Calculated properties

* K2CdThTe4 (P2/m): DFT (r2SCAN) (remark: without LO-TO splitting) highest zone-center phonon 149 cm-1